Compound; Symmetry; Case; Functional; Remark; Result
TaSnSe4; #164; Nb incorporated on the Ta sublattice (Nb_Ta), Nb doping level: 25%; vdW-DF; doubtful; density of states within about 0.4 eV of the Fermi level 0.556 states/eV per atom
Cs3Bi2Br9 perovskite; -; -; DFT (PBEsol); -; energy of formation -1.39 eV/atom
TiSSe; #186; 2D sheet, 3-layer stack; r2SCAN meta-GGA; -; calculated smallest direct gap 0.946 eV
NbMo2S3Se3; #156; neutral S vacancy defect (Vac_S) (site 1 of 3), supercell size: 36 atoms, reference: pure elements; DFT-LDA; doubtful: it includes the strain energy of another functional's geometry; defect formation energy 3.43 eV
Pb4SSe2Te; #8; 2D sheet, 1 ML; rev-vdW-DF2; doubtful; electron affinity 3.46 eV
HfSn2S6; #148; 2D sheet, 1 ML; DFT (PBE); -; ionization energy 6.79 eV
CaZnO2; #156; Ag incorporated on the Ca sublattice (Ag_Ca) (site 1 of 3), 1/12 substitution; DFT (PBEsol); -; "calculated widest gap near the Fermi level 1.213 eV; calculated gap between filled and empty levels 0.000 eV"
BiTeCl; P63mc; sheet, 3 layers; PBE+D3; doubtful; ionization energy 4.39 eV